r2SCAN ΔSCF on r2SCAN+rVV10 geometries run on hydroxylated monoclinic ZrO2 (-111) facet with 4.5 μ-OH groups per nm², surface Zr atom (bonded to 6 O, and to O of the adsorbate; 1.6 Å below the adsorbate-free surface's top heavy atom; one of 2 alike) beside intact adsorbed HCOOH, coverage 0.75 per nm² (remark: its lab check passed, but had no case like this; at best metastable, as a reacted form is lower; a bond of the surface opens; less sure for a transition metal in a compound) finished: core-level Zr 3d5/2 binding-energy shift (relative to the substrate's own line) = 0.21 eV, initial-state part of the Zr 3d5/2 shift (relative to the substrate's own line) = 0.11 eV, final-state (screening) part of the Zr 3d5/2 shift (relative to the substrate's own line) = 0.10 eV